Relaxed structures from a DFT study of interstitial K in In4AsP3 (P-43m)

They can include metastable forms and reference structures, such as a clean host or a free molecule. Learned potentials proposed many of the starting structures, and made any amorphous part.

A periodic cell (As6In24KP18, charge +1), relaxed in r2SCAN+rVV10:
49
Lattice="-5.9341 -5.9341 5.9341 -5.9341 5.9341 5.9341 -5.9341 0 -11.8683" pbc="T T T"
In -7.473 1.481 -7.414
P -8.902 -2.934 -5.935
As -5.932 -0.001 -5.937
P -8.899 2.966 -5.935
In -10.328 1.48 -4.458
In -7.429 -1.503 -4.425
In -10.531 -4.242 -4.263
P -11.762 3.094 -3.098
P -5.926 -2.959 -2.973
P -8.892 -0.003 -2.972
P -2.949 -0.021 -2.97
P -5.823 2.843 -2.851
P -11.971 -2.84 -2.84
In -13.203 1.693 -1.675
In -7.415 -4.402 -1.498
In -10.314 -1.466 -1.455
In -4.426 -1.515 -1.527
In -7.457 1.458 -1.463
In -10.323 4.476 -1.502
P -8.887 -2.971 0.013
K -14.833 0.006 -0.004
As -11.83 0.034 0.015
As -5.933 -0.049 0
P -8.915 2.962 -0.022
In -10.317 -4.469 1.487
In -7.44 -1.516 1.527
In -1.553 -1.465 1.454
In -10.341 1.528 1.53
In -4.41 1.458 1.462
In -7.468 4.435 1.459
In -13.182 -1.654 1.678
P -6.045 2.842 2.849
P -5.937 -2.962 2.97
P -14.805 0.034 2.981
P -8.918 -0.021 2.967
P -2.976 -0.003 2.971
In -4.62 4.273 4.261
In -7.457 -4.408 4.401
In -4.439 -1.503 4.423
In -7.484 1.464 4.445
In -10.33 -1.5 4.475
As -5.97 -5.902 5.916
As -11.867 0.004 5.933
As -5.936 -0.001 5.935
P -8.912 2.965 5.92
P -8.885 -2.974 5.953
In -7.48 -1.459 7.436
In -10.382 1.53 7.43
P -8.93 0.031 8.887

A periodic cell (As6In24KP18, charge -1), relaxed in r2SCAN+rVV10 with forces of up to 0.12 eV/Å left:
49
Lattice="-5.9341 -5.9341 5.9341 -5.9341 5.9341 5.9341 -5.9341 0 -11.8683" pbc="T T T"
In -7.474 1.527 -7.502
P -8.759 -2.831 -6.087
As -5.885 0.073 -5.998
P -8.905 2.996 -6.004
As -11.929 -5.845 -5.856
As -11.887 -0.005 -5.903
In -7.357 -1.429 -4.466
In -10.289 1.524 -4.491
In -9.552 -3.578 -3.594
P -11.77 3.068 -3.122
P -11.984 -2.915 -2.99
P -8.9 0.022 -2.987
P -2.937 -0.05 -2.979
P -5.788 2.797 -2.895
In -13.208 1.661 -1.701
In -7.417 -4.374 -1.498
In -10.42 -1.483 -1.502
In -4.415 -1.519 -1.512
In -7.466 1.473 -1.492
In -10.333 4.409 -1.504
P -8.881 -2.914 0.026
As -11.88 0.021 0.027
As -5.937 -0.034 0.002
P -8.928 2.918 0.006
K -14.982 0.168 0.175
In -1.572 -1.469 1.431
In -10.243 -4.471 1.465
In -10.349 1.487 1.54
In -4.398 1.477 1.459
In -7.462 4.394 1.463
In -13.21 -1.758 1.63
In -7.432 -1.505 1.553
P -6.034 2.832 2.873
P -5.964 -2.982 2.988
P -8.928 -0.035 2.994
P -3.011 -0.015 2.959
P -11.825 2.989 2.95
P -14.657 -0.176 3.074
In -7.463 -4.468 4.433
In -4.468 -1.501 4.421
In -4.755 4.361 4.354
In -10.385 -1.508 4.466
In -7.485 1.455 4.46
P -8.917 -2.96 5.92
P -8.939 2.932 5.94
As -11.874 0.01 5.961
In -7.533 -1.47 7.463
In -10.379 1.499 7.481
P -8.964 0.007 8.952

A periodic cell (As6In24KP18, atomic moments summing to 0.5 μB), relaxed in r2SCAN+rVV10:
49
Lattice="-5.9341 -5.9341 5.9341 -5.9341 5.9341 5.9341 -5.9341 0 -11.8683" pbc="T T T"
In -10.358 -1.509 -7.432
In -7.487 1.505 -7.427
As -5.941 0.008 -5.952
P -8.913 2.971 -5.956
P -8.899 -2.953 -5.933
As -11.863 0.001 -5.925
In -10.316 1.503 -4.459
In -7.44 -1.5 -4.438
In -10.558 -4.216 -4.229
P -11.74 3.115 -3.101
P -5.921 -2.948 -2.991
P -8.892 0.002 -2.973
P -2.92 -0.04 -2.981
P -12.014 -2.779 -2.824
P -5.734 2.772 -2.815
In -13.178 1.692 -1.667
In -7.42 -4.381 -1.51
In -4.418 -1.517 -1.543
In -7.44 1.453 -1.467
In -10.312 4.507 -1.522
In -10.327 -1.449 -1.445
P -8.923 2.966 -0.053
P -8.882 -2.959 0.012
As -5.929 -0.069 -0.002
K -14.837 -0.02 0.023
As -11.853 0.011 0.045
In -1.539 -1.467 1.444
In -7.462 4.414 1.434
In -10.284 -4.499 1.471
In -7.443 -1.509 1.541
In -4.406 1.445 1.455
In -10.347 1.528 1.505
In -13.211 -1.734 1.762
P -6.087 2.789 2.806
P -5.944 -2.95 2.984
P -8.931 -0.018 2.968
P -2.969 -0.016 2.964
P -14.81 0.076 2.975
In -4.631 4.245 4.213
In -7.459 -4.408 4.415
In -7.491 1.447 4.448
In -10.326 -1.507 4.483
As -5.959 -5.9 5.909
As -11.868 0.016 5.926
P -8.913 2.963 5.917
P -8.875 -2.962 5.973
In -10.388 1.544 7.439
In -7.504 -1.415 7.453
P -8.945 0.068 8.906

A periodic cell (As12In48KP36, charge +1), relaxed in r2SCAN+rVV10:
97
Lattice="5.9341 11.8683 5.9341 5.9341 5.9341 -11.8683 -5.9341 11.8683 -5.9341" pbc="T T T"
In 1.322 19.493 -16.127
P -0.002 14.853 -14.84
P 2.976 17.823 -14.822
In 1.51 16.307 -13.384
In 4.413 13.332 -13.336
In 4.381 25.205 -13.344
P 2.95 8.917 -11.866
As 5.947 11.855 -11.85
P 2.988 14.858 -11.887
As 0.016 17.832 -11.888
P 2.979 20.783 -11.857
In 4.374 10.409 -10.373
In 1.545 13.369 -10.418
In 7.436 13.382 -10.352
In -1.525 16.344 -10.422
In 4.446 16.306 -10.367
In 1.513 19.326 -10.359
In 4.433 22.247 -10.351
In 7.438 25.251 -10.357
P 0.121 14.966 -9.033
P -0.008 8.92 -8.901
P 2.953 11.901 -8.89
P 8.885 11.857 -8.904
P 5.941 14.848 -8.9
P 3.002 17.834 -8.919
P 8.892 17.813 -8.908
P 5.943 20.787 -8.905
P 2.966 23.748 -8.899
P 5.81 9.033 -8.773
In -1.324 13.558 -7.612
In 4.429 25.259 -7.451
In 4.372 7.433 -7.403
In 1.508 10.37 -7.446
In 7.456 10.409 -7.377
In 4.436 13.395 -7.442
In 1.572 16.344 -7.442
In 7.442 16.309 -7.439
In 4.449 19.331 -7.445
In 10.334 19.332 -7.449
In 1.51 22.242 -7.441
In 7.437 22.244 -7.446
As -0.002 17.785 -5.958
As -0.014 5.944 -5.932
P 2.951 8.922 -5.914
K -2.969 11.876 -5.936
As 0.036 11.89 -5.927
As 5.921 11.899 -5.909
P 8.891 14.844 -5.928
P -2.966 14.858 -5.934
P 2.983 14.854 -5.935
As 5.939 17.816 -5.934
As 11.827 17.822 -5.939
P 2.976 20.78 -5.944
As 5.929 23.748 -5.945
In 1.537 19.269 -4.482
In 1.54 7.402 -4.443
In 4.429 10.371 -4.416
In 1.535 13.399 -4.42
In 7.438 13.394 -4.409
In -1.501 16.303 -4.422
In 4.439 16.311 -4.426
In 10.342 16.307 -4.421
In 7.429 19.325 -4.422
In 4.423 22.246 -4.435
In -1.322 10.207 -4.258
P -0.116 20.644 -3.087
P -0.004 2.972 -2.965
P -2.968 5.942 -2.969
P 2.985 5.927 -2.962
P 5.942 8.913 -2.968
P 2.979 11.883 -2.958
P 0.006 14.843 -2.969
P 5.932 14.853 -2.961
P 2.97 17.807 -2.969
P 8.883 17.812 -2.963
P 2.96 23.753 -2.983
P 0.117 8.789 -2.845
In 1.317 22.071 -1.675
In 1.505 4.432 -1.515
In 4.442 7.448 -1.518
In 1.554 10.392 -1.467
In -1.498 13.394 -1.497
In 4.432 13.397 -1.502
In 1.508 16.305 -1.509
In 7.425 16.311 -1.505
In 4.424 19.318 -1.512
P 2.973 8.883 0
As 0.01 11.885 0
As 5.935 11.88 -0.005
P 8.896 14.847 -0.016
P 2.968 14.851 -0.001
As 0.007 17.808 0.004
P 2.965 20.765 0.002
In 4.391 10.39 1.469
In 1.509 13.397 1.504
In 7.436 13.393 1.495
In 4.425 16.301 1.511

A periodic cell (As6In24KP18, charge +1), relaxed in r2SCAN+rVV10:
49
Lattice="-5.9341 -5.9341 5.9341 -5.9341 5.9341 5.9341 -5.9341 0 -11.8683" pbc="T T T"
In -7.449 1.558 -7.435
P -8.893 -2.881 -5.911
As -5.95 0.054 -5.936
P -8.911 3.01 -5.93
As -12.01 0.191 -5.785
In -10.337 -4.329 -4.408
In -7.438 -1.433 -4.409
In -10.333 1.601 -4.364
P -11.881 -2.922 -2.961
P -5.951 -2.908 -2.961
P -2.997 0.052 -2.978
P -5.951 2.97 -2.96
P -8.906 0.05 -2.946
P -11.863 3.045 -2.947
In -7.486 -4.363 -1.55
In -10.334 -1.499 -1.527
In -4.464 -1.432 -1.513
In -7.458 1.55 -1.479
In -10.37 4.49 -1.483
In -13.198 1.386 -1.313
P -8.901 -2.939 0.002
As -5.956 0.057 0.007
P -8.938 2.999 0.007
As -11.76 -0.092 0.139
In -1.344 -1.262 1.322
In -10.384 -4.386 1.488
In -7.467 -1.444 1.489
In -4.454 1.561 1.505
In -7.503 4.438 1.538
In -13.416 -1.51 1.561
In -10.351 1.575 1.561
P -5.972 -2.887 2.953
K -2.98 -2.907 2.98
P -14.869 0.042 2.957
P -8.902 0.042 2.982
P -2.984 0.085 2.97
P -5.954 3.014 2.968
In -7.501 -4.331 4.372
In -10.355 -1.504 4.384
In -7.498 1.603 4.413
In -4.628 -1.246 4.609
As -5.826 -5.746 5.792
As -12.008 -0.088 5.81
P -8.925 -2.922 5.936
P -8.944 3.047 5.919
In -10.569 1.388 7.264
In -7.488 -1.499 7.475
P -8.914 0.039 8.904
In -10.342 -1.497 10.332

A periodic cell (As6In24KP18, charge +1), relaxed in r2SCAN+rVV10:
49
Lattice="-5.9341 -5.9341 5.9341 -5.9341 5.9341 5.9341 -5.9341 0 -11.8683" pbc="T T T"
As -5.951 0.015 -11.836
P -8.812 -0.114 -8.98
In -10.363 -1.662 -7.436
K -10.379 1.457 -7.41
In -7.286 1.464 -7.412
P -8.876 -3.024 -5.909
As -5.894 -0.063 -5.88
P -8.809 3.027 -5.841
In -10.338 -4.456 -4.402
In -7.442 -1.544 -4.41
In -13.45 -1.622 -4.33
In -10.35 1.455 -4.298
P -14.822 0.02 -2.973
P -2.983 -0.012 -2.958
P -11.82 -2.984 -2.946
P -8.867 -0.05 -2.924
P -11.858 2.945 -2.933
P -5.919 2.942 -2.941
In -7.434 -4.422 -1.499
In -10.339 -1.528 -1.466
In -4.438 -1.532 -1.532
In -16.292 -1.387 -1.493
In -13.353 1.481 -1.488
In -7.435 1.499 -1.5
In -10.343 4.41 -1.502
P -8.9 -3.002 0.019
As -5.971 -0.067 -0.029
As -11.85 -0.017 0.006
P -8.907 2.941 -0.013
In -4.436 1.46 1.365
In -7.508 4.473 1.445
In -10.358 -4.435 1.53
In -7.452 -1.546 1.514
In -10.363 1.501 1.496
In -13.308 -1.46 1.594
P -5.95 -3.026 2.947
P -8.934 -0.046 2.933
P -6.008 3.027 2.881
P -14.828 -0.001 3.004
P -11.865 2.936 2.961
In -7.447 -4.458 4.418
In -10.367 -1.521 4.43
In -7.559 1.464 4.411
P -8.895 -2.985 5.906
As -11.87 -0.01 5.914
P -8.935 2.943 5.919
As -6.035 -0.138 6.037
In -10.373 1.476 7.422
In -7.385 4.313 7.381

A periodic cell (As6In24KP18, charge +1), relaxed in HSE06:
49
Lattice="-5.9341 -5.9341 5.9341 -5.9341 5.9341 5.9341 -5.9341 0 -11.8683" pbc="T T T"
In -7.473 1.481 -7.414
P -8.902 -2.934 -5.935
As -5.932 -0.001 -5.937
P -8.899 2.966 -5.935
In -10.328 1.48 -4.458
In -7.429 -1.503 -4.425
In -10.531 -4.242 -4.263
P -11.762 3.094 -3.098
P -5.926 -2.959 -2.973
P -8.892 -0.003 -2.972
P -2.949 -0.021 -2.97
P -5.823 2.843 -2.851
P -11.971 -2.84 -2.84
In -13.203 1.693 -1.675
In -7.415 -4.402 -1.498
In -10.314 -1.466 -1.455
In -4.426 -1.515 -1.527
In -7.457 1.458 -1.463
In -10.323 4.476 -1.502
P -8.887 -2.971 0.013
K -14.833 0.006 -0.004
As -11.83 0.034 0.015
As -5.933 -0.049 0
P -8.915 2.962 -0.022
In -10.317 -4.469 1.487
In -7.44 -1.516 1.527
In -1.553 -1.465 1.454
In -10.341 1.528 1.53
In -4.41 1.458 1.462
In -7.468 4.435 1.459
In -13.182 -1.654 1.678
P -6.045 2.842 2.849
P -5.937 -2.962 2.97
P -14.805 0.034 2.981
P -8.918 -0.021 2.967
P -2.976 -0.003 2.971
In -4.62 4.273 4.261
In -7.457 -4.408 4.401
In -4.439 -1.503 4.423
In -7.484 1.464 4.445
In -10.33 -1.5 4.475
As -5.97 -5.902 5.916
As -11.867 0.004 5.933
As -5.936 -0.001 5.935
P -8.912 2.965 5.92
P -8.885 -2.974 5.953
In -7.48 -1.459 7.436
In -10.382 1.53 7.43
P -8.93 0.031 8.887

A periodic cell (As6In24KP18, net moment 1 μB), relaxed in HSE06:
49
Lattice="-5.9341 -5.9341 5.9341 -5.9341 5.9341 5.9341 -5.9341 0 -11.8683" pbc="T T T"
In -10.357 -1.51 -7.428
In -7.493 1.5 -7.427
As -5.94 0.004 -5.955
P -8.914 2.977 -5.966
P -8.898 -2.961 -5.935
As -11.859 0.003 -5.922
In -10.305 1.506 -4.462
In -7.441 -1.502 -4.443
In -10.557 -4.207 -4.226
P -11.737 3.111 -3.1
P -5.927 -2.952 -2.99
P -8.888 -0.001 -2.974
P -2.921 -0.042 -2.978
P -12.023 -2.781 -2.825
P -5.723 2.773 -2.821
In -13.176 1.692 -1.663
In -7.431 -4.382 -1.51
In -4.422 -1.516 -1.54
In -7.441 1.462 -1.475
In -10.306 4.504 -1.523
In -10.329 -1.452 -1.448
P -8.88 -2.952 0.014
As -5.933 -0.058 -0.005
K -14.836 -0.022 0.029
As -11.864 0 0.045
P -8.924 2.964 -0.046
In -1.538 -1.47 1.445
In -7.462 4.42 1.43
In -10.28 -4.503 1.467
In -7.441 -1.506 1.542
In -4.406 1.449 1.457
In -10.356 1.523 1.502
In -13.222 -1.744 1.773
P -6.085 2.8 2.812
P -5.939 -2.953 2.985
P -8.931 -0.014 2.968
P -2.973 -0.019 2.961
P -14.82 0.083 2.969
In -4.628 4.248 4.215
In -7.453 -4.414 4.416
In -7.489 1.447 4.45
In -10.322 -1.504 4.484
As -5.951 -5.903 5.914
As -11.866 0.024 5.921
P -8.915 2.963 5.915
P -8.873 -2.965 5.968
In -7.507 -1.415 7.449
In -10.382 1.539 7.44
P -8.939 0.067 8.915

A periodic cell (As6In24KP18, charge -1), relaxed in HSE06:
49
Lattice="-5.9341 -5.9341 5.9341 -5.9341 5.9341 5.9341 -5.9341 0 -11.8683" pbc="T T T"
In -7.477 1.53 -7.485
P -8.757 -2.837 -6.085
As -5.883 0.057 -6.004
P -8.918 3.008 -6
As -11.918 -5.855 -5.868
As -11.877 -0.005 -5.905
In -7.364 -1.434 -4.462
In -10.288 1.525 -4.486
In -9.576 -3.572 -3.59
P -11.77 3.073 -3.125
P -11.995 -2.899 -2.966
P -8.9 0.016 -2.983
P -2.953 -0.04 -2.986
P -5.782 2.805 -2.892
In -13.208 1.662 -1.701
In -7.42 -4.375 -1.5
In -10.414 -1.475 -1.493
In -4.41 -1.525 -1.514
In -7.467 1.483 -1.496
In -10.319 4.404 -1.508
P -8.882 -2.914 0.02
As -11.895 0.022 0.031
As -5.944 -0.037 -0.014
P -8.924 2.917 0.019
K -15 0.176 0.182
In -1.563 -1.469 1.418
In -4.398 1.465 1.447
In -10.257 -4.468 1.454
In -10.359 1.485 1.541
In -7.463 4.403 1.469
In -13.211 -1.755 1.63
In -7.43 -1.51 1.55
P -2.992 -0.006 2.949
P -6.03 2.823 2.86
P -5.959 -2.978 3.001
P -8.922 -0.032 2.992
P -11.833 2.989 2.952
P -14.656 -0.172 3.066
In -4.757 4.357 4.342
In -7.455 -4.481 4.432
In -4.448 -1.493 4.418
In -10.371 -1.507 4.473
In -7.484 1.459 4.463
P -8.899 -2.97 5.919
P -8.947 2.921 5.95
As -11.875 0.009 5.958
In -7.527 -1.466 7.462
In -10.388 1.49 7.49
P -8.961 0.007 8.959

A periodic cell (As6In24KP18, charge +1), relaxed in DD-RSH-CAM:
49
Lattice="-5.9341 -5.9341 5.9341 -5.9341 5.9341 5.9341 -5.9341 0 -11.8683" pbc="T T T"
In -7.482 1.485 -7.407
P -8.9 -2.956 -5.935
As -11.868 -0.002 -5.931
As -5.933 -0.003 -5.94
P -8.9 2.985 -5.934
In -10.318 1.484 -4.462
In -7.436 -1.508 -4.432
In -10.54 -4.236 -4.259
P -11.748 3.104 -3.107
P -5.937 -2.962 -2.976
P -8.89 -0.006 -2.973
P -2.95 -0.017 -2.966
P -11.985 -2.832 -2.831
P -5.812 2.833 -2.846
In -13.193 1.699 -1.68
In -7.425 -4.409 -1.504
In -10.317 -1.464 -1.455
In -4.428 -1.517 -1.53
In -7.46 1.459 -1.463
In -10.313 4.48 -1.504
P -8.884 -2.967 0.008
K -14.833 0.006 -0.003
As -11.845 0.031 0.015
As -5.933 -0.047 -0.001
P -8.917 2.961 -0.018
In -10.312 -4.471 1.481
In -7.439 -1.517 1.529
In -1.552 -1.464 1.454
In -10.349 1.525 1.528
In -4.406 1.459 1.461
In -7.473 4.44 1.458
In -13.177 -1.661 1.683
P -6.053 2.835 2.843
P -5.93 -2.962 2.974
P -14.808 0.033 2.96
P -8.918 -0.018 2.964
P -2.976 -0.005 2.973
In -4.624 4.269 4.255
In -7.45 -4.409 4.404
In -4.431 -1.508 4.431
In -7.488 1.463 4.45
In -10.328 -1.496 4.475
As -5.956 -5.905 5.918
P -8.883 -2.974 5.95
As -11.867 0.009 5.933
P -8.916 2.966 5.923
In -7.487 -1.454 7.438
In -10.375 1.525 7.437
P -8.927 0.032 8.907

A periodic cell (As6In24KP18, net moment 1 μB), relaxed in DD-RSH-CAM:
49
Lattice="-5.9341 -5.9341 5.9341 -5.9341 5.9341 5.9341 -5.9341 0 -11.8683" pbc="T T T"
In -10.354 -1.514 -7.428
In -7.497 1.504 -7.427
As -5.944 0.002 -5.957
P -8.913 2.986 -5.966
P -8.898 -2.968 -5.936
As -11.853 0.003 -5.919
In -10.298 1.511 -4.459
In -7.444 -1.507 -4.442
In -10.553 -4.202 -4.225
P -11.731 3.114 -3.1
P -5.927 -2.951 -2.991
P -8.889 -0.003 -2.974
P -2.919 -0.043 -2.977
P -12.027 -2.781 -2.827
P -5.724 2.776 -2.828
In -13.176 1.696 -1.666
In -7.434 -4.378 -1.514
In -10.327 -1.458 -1.451
In -4.423 -1.515 -1.54
In -7.445 1.468 -1.48
In -10.301 4.505 -1.522
P -8.879 -2.953 0.016
As -5.934 -0.053 -0.005
K -14.837 -0.019 0.027
As -11.87 -0.008 0.045
P -8.926 2.963 -0.043
In -1.541 -1.474 1.448
In -7.46 4.421 1.431
In -10.279 -4.507 1.464
In -7.44 -1.505 1.543
In -10.36 1.52 1.503
In -4.404 1.451 1.461
In -13.231 -1.745 1.776
P -6.088 2.797 2.817
P -5.938 -2.954 2.986
P -8.933 -0.015 2.966
P -2.974 -0.02 2.964
P -14.819 0.083 2.962
In -4.625 4.248 4.211
In -7.45 -4.416 4.417
In -10.322 -1.503 4.484
In -7.492 1.442 4.454
As -5.945 -5.906 5.917
As -11.868 0.028 5.92
P -8.916 2.962 5.915
P -8.872 -2.966 5.967
In -7.51 -1.412 7.448
In -10.38 1.539 7.443
P -8.938 0.069 8.921

A periodic cell (As6In24KP18, charge -1), relaxed in DD-RSH-CAM:
49
Lattice="-5.9341 -5.9341 5.9341 -5.9341 5.9341 5.9341 -5.9341 0 -11.8683" pbc="T T T"
In -7.48 1.531 -7.486
P -8.758 -2.846 -6.085
As -5.884 0.06 -6.005
P -8.919 3.018 -6.007
As -11.875 -0.003 -5.9
As -11.904 -5.836 -5.847
In -7.366 -1.435 -4.464
In -10.281 1.53 -4.488
In -9.584 -3.582 -3.601
P -11.768 3.078 -3.132
P -11.997 -2.906 -2.977
P -8.904 0.012 -2.984
P -2.95 -0.041 -2.984
P -14.897 0.003 -2.899
P -5.775 2.799 -2.889
In -13.204 1.661 -1.706
In -7.423 -4.373 -1.501
In -10.421 -1.478 -1.497
In -4.408 -1.526 -1.514
In -7.471 1.485 -1.499
In -10.32 4.406 -1.511
P -8.883 -2.908 0.017
As -11.899 0.021 0.033
As -5.945 -0.036 -0.015
P -8.928 2.918 0.018
K -14.993 0.173 0.18
In -1.562 -1.464 1.417
In -4.394 1.464 1.447
In -10.251 -4.468 1.453
In -10.36 1.485 1.543
In -7.463 4.401 1.468
In -13.209 -1.762 1.631
In -7.429 -1.51 1.552
P -6.03 2.818 2.858
P -5.959 -2.98 3.003
P -8.922 -0.033 2.992
P -2.994 -0.01 2.953
P -11.834 2.99 2.951
P -14.658 -0.169 3.059
In -4.768 4.362 4.346
In -7.451 -4.483 4.437
In -4.451 -1.497 4.422
In -10.371 -1.506 4.474
In -7.484 1.458 4.464
P -8.897 -2.97 5.918
As -11.876 0.012 5.959
P -8.947 2.92 5.952
In -7.531 -1.463 7.463
In -10.385 1.489 7.495
